First-principles data

With HSE06 (partly with r2SCAN force constants) + T-matrix and Boltzmann transport, we obtain for Pb on Al's site in alpha-Al2O3 [R-3c] (charge +1, no free-carrier scattering, 1e20 defects/cm³, 300 K, relaxation-time approximation) (remark: the same calculation in r2SCAN missed its lab check on dopants that give free carriers; the defect's scattering is probably a little low; may not be converged in the phonon mesh) a phonon frequency f_50 at 50% of the accumulated κ$_{ph}$ of 5.6 THz and a mean free path below which phonons carry 50% of the heat of 25 nm.
Calculations on gaseous W(OMe)4 (name: tetramethoxotungsten) with ωB97M-V without VV10//ωB97X-D3(BJ) yield a dipole moment of 1.59 D.
With r2SCAN+SOC + Boltzmann transport with a constant mean free path, we obtain for Lu3Ir2Ge3 [Cmcm] (r2SCAN structure, axes a < b < c) (remark: the same calculation in r2SCAN missed its lab check; the mean Hall coefficient's sign depends on the scattering that is assumed; so anisotropic that a polycrystal's value can lie far from the mean) a low-field Hall coefficient R$_0$ for H ∥ a at T = 295 K of -7.33 ×10⁻¹⁰ m³/C, a low-field Hall coefficient R$_0$ for H ∥ b at T = 295 K of 2.94 ×10⁻¹⁰ m³/C, an ordinary Hall coefficient R$_0$ in the low-field limit (T = 295 K, H ∥ c, negative for electrons) of 2.32 ×10⁻¹⁰ m³/C and an ordinary Hall coefficient R$_0$ in the weak-field limit at 295 K, averaged over directions (negative for electron-like carriers) of -0.691 ×10⁻¹⁰ m³/C.
Calculations on a Co interstitial defect ($\mathrm{Co_{i}}$) in hafnium oxide [Pca2$_1$, #29] with DD-RSH-CAM (remark: a lower state may be missing; this method missed its lab check on levels) yield a ZPL (h⁺ capture at q = +1) of 4.41 eV, a Franck-Condon shift d$_{FC}$ for capture of a hole by a center of charge +1 of 1.22 eV, a ⟨ħω⟩ (h⁺ capture, initial q = +1) of 62 meV, a S (Huang–Rhys, lower bound) for h⁺ capture at q = +1 of 19.7, a classical activation barrier to radiationless hole capture at a centre of charge +1 of 2.09 eV and a luminescence peak if a centre of charge +1 captures a hole radiatively of 3.19 eV.
Calculations on the lithium–manganese neutral-atom pair in isolation (lowest electronic state found, spin-unrestricted) with scalar-relativistic r2SCAN yield a ⟨S²⟩(R = 0.3 Å) of 2.01, a ⟨S²⟩(R = 0.35 Å) of 2.01, a ⟨S²⟩(R = 0.4 Å) of 2.01, a ⟨S²⟩(R = 0.45 Å) of 1.00, a ⟨S²⟩(R = 0.5 Å) of 1.00 and a ⟨S²⟩(R = 0.6 Å) of 1.00.
With ωB97M-V/SMD//B3LYP-D4 with no outer waters, we obtain for aqueous [SiF2(OH)3]⁻ (trigonal bipyramidal, singlet) a HOMO energy of -10.849 eV, a lowest unoccupied molecular orbital (LUMO) energy (state may be diffuse) of 0.795 eV, a gas-to-solution transfer energy (continuum solvent model) of -275.7 kJ mol⁻¹ and a dipole moment (origin at the center of mass) of 5.21 D.
Calculations on the gas-phase reaction Al(C2H5)2Cl → Al(C2H5)(CH2)Cl + CH3 with RPBE//PBE0-D3(BJ) (remark: not checked against measurements) yield a reaction enthalpy at 298 K of 310.4 kJ mol⁻¹.
With r2SCAN on HSE06 geometries, we obtain for a Ta atom occupying a Si lattice site ($\mathrm{Ta_{Si}}$) in β-silicon nitride [P6$_3$/m, #176] (charge 0, spin 1/2, about Cs symmetry, nucleus: Si with 4 N at 1.69 to 1.77 Å, 2.97 Å from the atom with the most spin) (remark: the isotropic part lacks core polarization) an isotropic hyperfine interaction with the ²⁹Si nucleus of -45.1 MHz and an anisotropic ²⁹Si hyperfine constant b (A∥ = a + 2b) of -1.38 MHz.
With r2SCAN, we obtain for a S-vacancy complex ($\mathrm{Va_{Si}}$–$\mathrm{S_{Si}}$) in c-silicon (net spin 0 μB at charge 0 and 1 μB at charge -1) (remark: the spin is unsure; one charge would lose its carrier to a band; such energies were too low in their lab check) an optical ionization energy (vertical) for electron detrapping from charge -1 of 0.17 eV and a vertical photoluminescence energy for hole capture at charge -1 of 0.61 eV.
With r2SCAN, we obtain for Pca2₁ HfO$_2$ with Si on 6.25% of cation sites, the dopants filling neighbouring cation planes one after another along b (stress-free, Hf30Si2O64 cell, single domain, axis 1 the long one and 3 along the polarization as counted from fluorite) (remark: not checked against measurements; the polar phase is strongly distorted; linear only in small strains) an elastic modulus C44 of 72 GPa, an elastic modulus C55 of 34 GPa and an elastic modulus C66 of 64 GPa.
Calculations on the gas-phase reaction InCp + NH3 → In(NH2) + CpH with transition-state theory on ωB97M-V//PBE0-D3(BJ) (remark: not checked against measurements; the saddle lies below the separated products; the barrier from the reactants' complex may be much higher) yield a decadic logarithm of the rate per molecule (s⁻¹) at T = 200 °C with 100 Pa of the co-reactant of -9.5, a decadic logarithm of the rate per molecule (s⁻¹) at T = 300 °C with 100 Pa of the co-reactant of -7.3 and a decadic logarithm of the rate per molecule (s⁻¹) at T = 400 °C with 100 Pa of the co-reactant of -5.8.
Calculations on the reaction [C2H5S]* + HfCp(NMe2)3 → NMe2* + [C2H5S]Hf(C5H5)(NMe2)2 (HfCp(NMe2)3 = (cyclopentadienyl)tris(dimethylamido)hafnium) at a full inhibitor layer of ethanethiol (bound by EtSH → C2H5S* + ½ H2; 6.1 per nm²) on clean copper (111) surface (1.48 nm² cell) with r2SCAN+rVV10 (remark: a surface atom is drawn up, over an unknown barrier; an inhibitor lifts off the surface, over an unknown barrier; an unconfirmed saddle) yield an atoms-in-molecules (AIM) charge of the reacting Cu atom at the transition state of 0.56 e, an atoms-in-molecules (AIM) charge of the reacting S atom at the transition state of -0.60 e, an atoms-in-molecules (AIM) charge of the reacting Hf atom at the transition state of 2.31 e and an atoms-in-molecules (AIM) charge of the reacting N atom at the transition state of -1.15 e.